Simulation summary

## V_S carrying 2 extra H atoms near the amorphous SiO2/single-layer MoS2 interface, 1L-MoS2 side of interface 1, defect-interface separation 1.5 Å
HSE06+D3(BJ) results
remark: one site in one model; this method missed its lab check
A_iso(95Mo) of the atom with the highest spin population, q = +1: 52.7 MHz